Computed values

DFT (r2SCAN) run on Y4GaC2Bi (#187) finished: plasma frequency ωp = 4.13 eV, root-mean-square Fermi velocity = 8.71 ×10⁵ m/s, figure of merit ρ0λ = 26.0 ×10⁻¹⁶ Ω m², ωp,min = 0.29 eV, plasma frequency along the direction where it is highest = 5.05 eV, ρλ along the most favorable axis = 17.4 ×10⁻¹⁶ Ω m²
DFT (r2SCAN) run on Mg8NiPt2 (Immm) finished: plasma frequency ωp = 5.04 eV, root-mean-square Fermi velocity = 7.33 ×10⁵ m/s, figure of merit ρ0λ = 14.9 ×10⁻¹⁶ Ω m², ωp,min = 3.64 eV, plasma frequency along the direction where it is highest = 5.91 eV, ρλ along the most favorable axis = 11.6 ×10⁻¹⁶ Ω m²
DFT (r2SCAN) run on Nb-Mn-Al compound Nb3Mn4Al (#123) finished: plasma frequency ωp = 3.01 eV, root-mean-square Fermi velocity = 3.60 ×10⁵ m/s, figure of merit ρ0λ = 21.8 ×10⁻¹⁶ Ω m², ωp,min = 0.80 eV, plasma frequency along the direction where it is highest = 3.64 eV, ρλ along the most favorable axis = 15.0 ×10⁻¹⁶ Ω m²
DFT (r2SCAN) run on Sc-Ni-Pt compound Sc5NiPt4 (#123) finished: plasma frequency ωp = 6.63 eV, root-mean-square Fermi velocity = 7.17 ×10⁵ m/s, figure of merit ρ0λ = 8.33 ×10⁻¹⁶ Ω m², ωp,min = 6.29 eV, plasma frequency along the direction where it is highest = 6.80 eV, ρλ along the most favorable axis = 7.96 ×10⁻¹⁶ Ω m²
DFT (r2SCAN) run on copper palladium selenide (CuPd3Se6) (#146) finished: plasma frequency ωp = 2.75 eV, root-mean-square Fermi velocity = 3.42 ×10⁵ m/s, figure of merit ρ0λ = 23.7 ×10⁻¹⁶ Ω m², ωp,min = 2.53 eV, plasma frequency along the direction where it is highest = 2.86 eV, ρλ along the most favorable axis = 21.8 ×10⁻¹⁶ Ω m²
DFT (r2SCAN) run on Sc6InAs2Te3 (#12) finished: plasma frequency ωp = 2.60 eV, root-mean-square Fermi velocity = 3.94 ×10⁵ m/s, figure of merit ρ0λ = 31.2 ×10⁻¹⁶ Ω m², ωp,min = 2.11 eV, plasma frequency along the direction where it is highest = 2.86 eV, ρλ along the most favorable axis = 25.2 ×10⁻¹⁶ Ω m²
r2SCAN+rVV10 run on hafnium titanium selenide (HfTi2Se6) (#162) finished: plasma frequency ωp = 0.52 eV, root-mean-square Fermi velocity = 2.40 ×10⁵ m/s, figure of merit ρ0λ = 508 ×10⁻¹⁶ Ω m², ωp,min = 0.21 eV, plasma frequency along the direction where it is highest = 0.61 eV, ρλ along the most favorable axis = 377 ×10⁻¹⁶ Ω m²
DFT (r2SCAN) run on Y-Ti-Pt-Al compound Y2TiPt4Al3 (#115) finished: plasma frequency ωp = 2.77 eV, root-mean-square Fermi velocity = 3.03 ×10⁵ m/s, figure of merit ρ0λ = 21.3 ×10⁻¹⁶ Ω m², ωp,min = 0.64 eV, plasma frequency along the direction where it is highest = 3.36 eV, ρλ along the most favorable axis = 14.5 ×10⁻¹⁶ Ω m²
DFT (r2SCAN) run on Co-Rh-Pt compound Co5RhPt6 (#71) finished: plasma frequency ωp = 4.58 eV, root-mean-square Fermi velocity = 4.74 ×10⁵ m/s, figure of merit ρ0λ = 14.3 ×10⁻¹⁶ Ω m², ωp,min = 3.96 eV, plasma frequency along the direction where it is highest = 5.07 eV, ρλ along the most favorable axis = 11.8 ×10⁻¹⁶ Ω m²
DFT (r2SCAN) run on Cr-Ni compound CrNi7 (#123) finished: plasma frequency ωp = 4.45 eV, root-mean-square Fermi velocity = 2.40 ×10⁵ m/s, figure of merit ρ0λ = 7.55 ×10⁻¹⁶ Ω m², ωp,min = 4.36 eV, plasma frequency along the direction where it is highest = 4.49 eV, ρλ along the most favorable axis = 7.51 ×10⁻¹⁶ Ω m²
DFT (r2SCAN) run on Ca8Ag2Sn (C2/m) finished: plasma frequency ωp = 2.27 eV, root-mean-square Fermi velocity = 3.37 ×10⁵ m/s, figure of merit ρ0λ = 34.8 ×10⁻¹⁶ Ω m², ωp,min = 1.92 eV, plasma frequency along the direction where it is highest = 2.43 eV, ρλ along the most favorable axis = 30.6 ×10⁻¹⁶ Ω m²
DFT (r2SCAN) run on Sr-Cu-In compound Sr2Cu2In (#71) finished: plasma frequency ωp = 3.77 eV, root-mean-square Fermi velocity = 5.31 ×10⁵ m/s, figure of merit ρ0λ = 20.9 ×10⁻¹⁶ Ω m², ωp,min = 2.60 eV, plasma frequency along the direction where it is highest = 4.72 eV, ρλ along the most favorable axis = 14.9 ×10⁻¹⁶ Ω m²
DFT (r2SCAN) run on Ba-Ni-Rh compound Ba2NiRh2 (#71) finished: plasma frequency ωp = 3.48 eV, root-mean-square Fermi velocity = 4.41 ×10⁵ m/s, figure of merit ρ0λ = 19.5 ×10⁻¹⁶ Ω m², ωp,min = 1.38 eV, plasma frequency along the direction where it is highest = 4.96 eV, ρλ along the most favorable axis = 10.3 ×10⁻¹⁶ Ω m²
DFT (r2SCAN) run on lanthanum scandium platinum oxide (La2Sc2Pt2O) (#139) finished: plasma frequency ωp = 3.52 eV, root-mean-square Fermi velocity = 4.02 ×10⁵ m/s, figure of merit ρ0λ = 16.8 ×10⁻¹⁶ Ω m², ωp,min = 3.34 eV, plasma frequency along the direction where it is highest = 3.61 eV, ρλ along the most favorable axis = 16.6 ×10⁻¹⁶ Ω m²
DFT (r2SCAN) run on Zr-Pd-Pt compound ZrPd4Pt3 (#71) finished: plasma frequency ωp = 3.94 eV, root-mean-square Fermi velocity = 3.70 ×10⁵ m/s, figure of merit ρ0λ = 13.8 ×10⁻¹⁶ Ω m², ωp,min = 3.26 eV, plasma frequency along the direction where it is highest = 4.35 eV, ρλ along the most favorable axis = 10.8 ×10⁻¹⁶ Ω m²
DFT (r2SCAN) run on Sc-Hf-Bi compound ScHfBi (#139) finished: plasma frequency ωp = 3.40 eV, root-mean-square Fermi velocity = 3.33 ×10⁵ m/s, figure of merit ρ0λ = 15.2 ×10⁻¹⁶ Ω m², ωp,min = 2.79 eV, plasma frequency along the direction where it is highest = 3.67 eV, ρλ along the most favorable axis = 13.3 ×10⁻¹⁶ Ω m²